Computed values

## clean TiN(100), C atom (bonded to 3 H and C; one of 3 alike) of intact adsorbed NEt3, θ = 0.86 nm⁻²
r2SCAN ΔSCF on r2SCAN+rVV10 geometries results
remark: not checked against measurements
initial-state part of the C 1s shift (relative to C bonded to 3 H and C in gaseous NEt3, after adding the adsorbate-free surface's work function): 0.89 eV

## hydroxylated monoclinic HfO2(-111), with 2.3 terminal OH and 2.3 bridging OH per nm², C atom (bonded to H and 2 O) of intact adsorbed HCOOH, coverage 0.76 per nm²
r2SCAN ΔSCF on r2SCAN+rVV10 geometries results
remark: not checked against measurements; at best metastable, as a reacted form is lower
initial-state part of the C 1s shift (relative to C bonded to H and 2 O in gaseous HCOOH): 0.79 eV

## β-silicon nitride (P6₃/m, No. 176), complex of a nitrogen-site vacancy and a carbon substitutional on silicon, charge +3, on the N site with 3 Si at 1.73 Å, atom: C with 3 N at 1.38 to 1.40 Å, part of the defect
r2SCAN ΔSCF results
remark: such values missed their lab check
initial-state part of the C 1s shift (relative to C on Si's site at charge 0): 0.95 eV

## Ru(0001) with 1 ML of H in fcc sites, C atom (in C6H18N3Sn; bonded to 3 H and N; one of 6 alike) of reacted Sn(NMe2)4 (split into C6H18N3Sn (on Ru) and C2H7N (with H from the slab, with no bond to the surface)), θ = 0.99 nm⁻²
r2SCAN ΔSCF on r2SCAN+rVV10 geometries results
remark: not checked against measurements; other products may be lower
initial-state part of the C 1s shift (relative to C bonded to 3 H and N in gaseous Sn(NMe2)4, after adding the adsorbate-free surface's work function): 0.77 eV

## clean (110) surface of molybdenum, C atom (bonded to 3 H and Si; one of 3 alike) of intact adsorbed SiMe3(OMe), θ = 0.89 nm⁻²
r2SCAN ΔSCF on r2SCAN+rVV10 geometries results
remark: not checked against measurements
initial-state part of the C 1s shift (relative to C bonded to 3 H and Si in gaseous SiMe3(OMe), after adding the adsorbate-free surface's work function): 1.63 eV

## clean RuAl(110), C atom (bonded to 3 H and C; 4.0 Å above the adsorbate-free surface's top heavy atom) of intact adsorbed Si(OEt)4, θ = 1.00 nm⁻²
r2SCAN ΔSCF on r2SCAN+rVV10 geometries results
remark: not checked against measurements; at best metastable, as a reacted form is lower
initial-state part of the C 1s shift (relative to C bonded to 3 H and C in gaseous Si(OEt)4, after adding the adsorbate-free surface's work function): 0.96 eV

## alpha-Al2O3 (R-3c), C on O's site next to C on O's site, charge -2, atom: C with 4 Al at 1.86 to 2.20 Å and 1 C at 1.90 Å, part of the defect
r2SCAN ΔSCF results
remark: such values missed their lab check
initial-state part of the C 1s shift (relative to C on Al's site at charge +1): -11.38 eV

## Si(100)-(2×1) slab with one NH₂ at the same end of every dimer in a row and one H at the opposite end, C atom (in CO; bonded to O, and to N and Si of the surface) of reacted CO (turned into CH2NO (with NH2 from the slab, on Si)), θ = 0.85 nm⁻²
r2SCAN ΔSCF on r2SCAN+rVV10 geometries results
remark: not checked against measurements; other products may be lower
initial-state part of the C 1s shift (relative to C bonded to O in gaseous CO): -0.62 eV

## clean NiAl(110), C atom (bonded to 2 H and 2 C) of intact adsorbed EtCOOH, θ = 1.08 nm⁻²
r2SCAN ΔSCF on r2SCAN+rVV10 geometries results
remark: not checked against measurements
initial-state part of the C 1s shift (relative to C bonded to 2 H and 2 C in gaseous EtCOOH, after adding the adsorbate-free surface's work function): 1.40 eV

## diamond (carbon), complex of hydrogen at an interstitial site and a carbon self-interstitial, charge -1, atom: C with 1 H at 1.01 Å and 3 C at 1.31 to 1.44 Å, part of the defect
r2SCAN ΔSCF results
remark: such values missed their lab check
initial-state part of the C 1s shift (relative to the perfect crystal): -4.16 eV
final-state (screening) part of the C 1s shift (relative to the perfect crystal): 0.30 eV

## p(2×2) asymmetric-dimer reconstruction of clean Ge(100), C atom (bonded to H, O and 2 C) of intact adsorbed iPrOH, θ = 0.78 nm⁻²
r2SCAN ΔSCF on r2SCAN+rVV10 geometries results
remark: not checked against measurements
initial-state part of the C 1s shift (relative to C bonded to H, O and 2 C in gaseous iPrOH): 1.48 eV

## pristine (1̄11) facet of m-ZrO₂, C atom (in CHO2; bonded to H and 2 O) of reacted HCOOH (split into CHO2 (on Zr) and H (on O)), θ = 0.75 nm⁻²
r2SCAN ΔSCF on r2SCAN+rVV10 geometries results
remark: not checked against measurements; other products may be lower
initial-state part of the C 1s shift (relative to C bonded to H and 2 O in gaseous HCOOH): 0.44 eV

## clean (110) surface of tungsten, C atom (in C2H5Al; bonded to 3 H and C) of reacted AlEt3 (split into C2H5Al (on W) and 2 × C2H5 (on W)), θ = 0.88 nm⁻²
r2SCAN ΔSCF on r2SCAN+rVV10 geometries results
remark: not checked against measurements; other products may be lower
initial-state part of the C 1s shift (relative to C bonded to 3 H and C in gaseous AlEt3, after adding the adsorbate-free surface's work function): 1.25 eV

## monoclinic gallia, complex of a silicon substitutional on gallium and a carbon substitutional on oxygen, charge -1, on the O site with 4 Ga at 1.87 to 2.07 Å and the Ga site with 4 O at 1.84 to 1.87 Å, atom: C with 1 Si at 1.76 Å and 3 Ga at 1.95 to 2.00 Å, part of the defect
r2SCAN ΔSCF results
remark: such values missed their lab check
initial-state part of the C 1s shift (relative to interstitial C at charge +4): -10.51 eV

## pristine surface of amorphous InGaZnO₄, C atom (bonded to 2 O and C) of intact adsorbed acetic acid, θ = 0.86 nm⁻²
r2SCAN ΔSCF on r2SCAN+rVV10 geometries results
remark: not checked against measurements; one small patch, and a learned potential made the glass; at best metastable, as a reacted form is lower
initial-state part of the C 1s shift (relative to C bonded to 2 O and C in gaseous AcOH): 1.26 eV

## bare Cu(111), C atom (in C6H16NSi; bonded to H, N and 2 C; one of 2 alike) of reacted SiH3(NiPr2) (split into C6H16NSi (on Cu) and H (on Cu)), coverage 1.14 per nm²
r2SCAN ΔSCF on r2SCAN+rVV10 geometries results
remark: not checked against measurements; other products may be lower
initial-state part of the C 1s shift (relative to C bonded to H, N and 2 C in gaseous SiH3(NiPr2), after adding the adsorbate-free surface's work function): 1.06 eV

## 4H-silicon carbide, complex of hydrogen at an interstitial site and a magnesium substitutional on silicon, 4H polytype, charge -1, on the Si site with 4 C at 1.88 to 1.89 Å, atom: C with 1 H at 1.09 Å, 3 Si at 1.87 to 1.88 Å and 1 Mg at 2.55 Å, 1.1 Å from the defect
r2SCAN ΔSCF results
remark: such values missed their lab check
initial-state part of the C 1s shift (relative to the same site in the perfect crystal): -0.09 eV
final-state (screening) part of the C 1s shift (relative to the same site in the perfect crystal): 0.16 eV

## Ir(111) with a quarter monolayer of O adsorbed at fcc hollows in a (2×2) pattern, C atom (bonded to 3 H and N; C-N 1.45 Å; one of 4 alike) of intact adsorbed ZrCp(NMe2)3, θ = 0.98 nm⁻²
r2SCAN ΔSCF on r2SCAN+rVV10 geometries results
remark: not checked against measurements
initial-state part of the C 1s shift (relative to C bonded to 3 H and N in gaseous ZrCp(NMe2)3, after adding the adsorbate-free surface's work function): 1.61 eV

## clean (111) surface of rhodium, C atom (bonded to 3 H and C; 6.5 Å above the adsorbate-free surface's top heavy atom) of intact adsorbed Si(OEt)4, θ = 1.01 nm⁻²
r2SCAN ΔSCF on r2SCAN+rVV10 geometries results
remark: not checked against measurements
initial-state part of the C 1s shift (relative to C bonded to 3 H and C in gaseous Si(OEt)4, after adding the adsorbate-free surface's work function): 2.33 eV